| Compound | Case | Theory | Remark | Result |
|---|---|---|---|---|
| reaction Ru(C6H6)* + O* → Ru* + cyclo[CH(O)CHCHCHCHCH]* on Ru(0001) | - | r2SCAN+rVV10//rev-vdW-DF2 | the same calculation in rev-vdW-DF2 missed its lab check; the saddle is only one stage's, and another may be higher; the barrier may be too low, as DFT didn't follow the whole path; DFT didn't follow the whole path | activation barrier from the separately adsorbed reactants 2.43 eV |
| Si(100)-2×1 surface saturated with H–Si–Si–OH dimers, all oriented the same way within a row | surface O atom (bonded to Si, and to Si of the adsorbate; level with the adsorbate-free surface's top heavy atom) beside the adsorbed product of the step O-H* + SiMe3(NMe2) → O-SiMe3* + HNMe2, coverage 0.85 per nm² | r2SCAN+rVV10 | the product may have lower forms | bond length O-Si 1.64 Å; bond length O-Si (to the adsorbate) 1.66 Å |
| HfO2 with an amorphous structure | reaction Hf-O + NH3 → Hf-NH2 + H-O of one molecule with one Hf-O bond, at one 2.04 Å bond picked as typical, with the attacked Hf bonded to 6 O, and the leaving O to 3 Hf at angles of 103° and 140° to the bond, at the transition state | r2SCAN+rVV10 | a learned potential made the glass; other bonds change too; the attacked bond doesn't fully break | Bader charge of the attacked Hf 2.58 e; Bader charge of the leaving O -1.33 e; Bader charge of the molecule's N -1.55 e; Bader charge of the transferred H 0.52 e |
| amorphous InGaZnO4 generated with a cooling rate of 270 K/ps | O atom (neighbours Ga at 1.82 Å (which has 4 O), Ga at 1.87 Å (5 O), In at 2.17 Å (6 O)), defect-free, quenched sample 2, rearranged to a lower form, 1 eV broadening, energy scale calibrated to ZnO's measured peak | r2SCAN with a full core hole | such values missed their lab check; a learned potential made the glass | onset of the O K-edge absorption (where the cross-section reaches 0.25 Mb) 532.40 eV; centroid of the O K-edge absorption (over 528 to 548 eV) 538.42 eV; peak energy of the O K-edge absorption (1st of 2 peaks) 535.2 eV; peak energy of the O K-edge absorption (2nd of 2 peaks) 542.9 eV |
| α-cristobalite SiO2(101) with 4.9 single silanols per nm² | MoOCl4 adsorbed, 1.63 nm² cell, gas at 10 Pa | transition-state theory on rev-vdW-DF2//r2SCAN+rVV10 | not checked against measurements | log10 of the equilibrium fractional coverage by the intact molecule, ignoring reactions (250 °C) -7.0 |
| gaseous Ir(NMe2) | name: (dimethylamido)iridium | B2GP-PLYP-D3(BJ)//ωB97X-D3(BJ) | the singlet is spin-contaminated, so the true gap is probably about twice this | electronic energy of the singlet relative to the triplet 0.24 eV |
| H–Ta pair (neutral atoms, isolated) | lowest electronic state found, classical scattering by the repulsive part of the potential, Ta striking H at rest, by laboratory energy | scalar-relativistic r2SCAN | not checked against measurements | nuclear stopping cross section (at 18051 eV) 235 eV Å²; nuclear stopping cross section (at 54154 eV) 343 eV Å²; nuclear stopping cross section (at 180512 eV) 444 eV Å²; nuclear stopping cross section (at 541535 eV) 493 eV Å² |
| gas-phase ligand exchange Rh(C2H4)2Cp + AlH3 → RhH(C2H4)2 + AlH2Cp | - | ωB97X-D3(BJ) | - | Rh-C distance (reacting bond in the first reactant) 2.20 Å; Rh-C Mayer bond order (reacting bond in the first reactant) 1.83; Hirshfeld charge on the Rh in the first reactant 0.37 e; Al-H distance (reacting bond in the second reactant) 1.59 Å; Al-H Mayer bond order (reacting bond in the second reactant) 0.95; Hirshfeld charge on the Al in the second reactant 0.49 e |
| Te-substitutional O in freestanding ML 2H-MoTe2 | - | dielectric-dependent range-separated hybrid r2SCAN | the defect holds the carrier little better than the perfect sheet does; such values missed their lab check | transition level above valence band (0/-1) 1.73 eV; transition level below conduction band (0/-1) 0.17 eV; transition level relative to the vacuum level (0/-1) -3.67 eV |
| an O vacancy near the interface of amorphous SiO2 on amorphous InGaZnO4 (model 2) | 0.5 Å into the amorphous InGaZnO4 from interface 2, at a site bonded to 2 In + 1 Si | HISS | one site in one model; shallow levels aren't counted; the defect moves or rebonds away from this site; a lower structure may be missing | stable charge across the gap of amorphous InGaZnO4 2 e |
| pristine Mo(110) | C atom (bonded to 3 H and O) of intact adsorbed SiMe3(OMe), coverage 0.89 per nm² | PBEsol ΔSCF on r2SCAN+rVV10 geometries | its lab check passed, but had no case like this | core-level C 1s binding energy (from the Fermi level, calibrated to one measured line) 286.40 eV |
| Cl at the coincidence interface of Rh(111) with Si-terminated 3C-SiC(111) | one solute atom per 0.75 nm², matched at 4:3 surface cells, rotated by 30°, SiC strained by 0.7% and 0.7% | DFT (r2SCAN) | not checked against measurements; an idealized interface, with no sites tried inside the SiC; the conductor would break within itself first | free-surface segregation energy from a substitutional site in bulk Rh (negative if bound) (solute on the Rh fracture surface) -4.98 eV |
| CHCHC* → CHC* + CH* on Rh(111) precovered with 7.9 O atoms/nm² | 1.01 nm² cell | rev-vdW-DF2 | not checked against measurements; the layer rearranges into a higher form than its reference, and a lower one may exist; the search may have missed a lower arrangement of the layer | reaction energy (each species adsorbed separately) 0.46 eV |
| glassy Ga2O3 | O atom (neighbours Ga at 1.88 Å (which has 5 O), Ga at 1.92 Å (5 O), Ga at 1.96 Å (5 O)), defect-free, quenched sample 4, 1 eV broadening, energy scale calibrated to ZnO's measured peak | r2SCAN with half a core hole | such values missed their lab check; a learned potential made the glass | onset of the O K-edge absorption (where the cross-section reaches 0.25 Mb) 532.50 eV; centroid of the O K-edge absorption (over 528 to 548 eV) 539.36 eV; peak energy of the O K-edge absorption (1st of 3 peaks) 534.3 eV; peak energy of the O K-edge absorption (2nd of 3 peaks) 536.7 eV; peak energy of the O K-edge absorption (3rd of 3 peaks) 540.7 eV |
| InGaZnO4 (R3m) with Al on 25% of the In sites (3.1×10²¹ cm⁻³) | crystal with Ga and Zn in separate layers, periodic array of neutral dopants, at the undoped r2SCAN lattice, no spin-orbit coupling | LAK on r2SCAN geometries | not checked against measurements | shift of the valence band edge on doping (aligned at the host's cores) 0.046 eV; spectral weight kept by the valence band edge 97 %; share of the valence band edge on Al 0.0 %; shift of the conduction band edge on doping (aligned at the host's cores) 0.071 eV; spectral weight kept by the conduction band edge 99 %; share of the conduction band edge on Al 2.9 % |
| bare TiN(100) | reaction Ru(EtCp)2 → C14H17Ru* + H* (by C-H scission, on the surface's metal atoms; Ru(EtCp)2 = bis(ethylcyclopentadienyl)ruthenium) at a full inhibitor layer of acetic acid (bound by AcOH → C2H3O2* + ½ H2; 5.6 per nm²), less one molecule per cell,, 1.78 nm² cell | rev-vdW-DF2//r2SCAN+rVV10 | not checked against measurements; its electronic state is in doubt; other bonds change too | reaction energy (from the separated reactants to the adsorbed products) 0.71 eV |